First-principles data

* niobium trialuminide (space group I4/mmm, #139), gold diffusing by the vacancy mechanism, substitutional on the Al site, paired with V_Al: RPBE on r²SCAN geometries (remark: not checked against measurements) solute–vacancy binding enthalpy at 0 K (positive when the pair is bound) -0.15 eV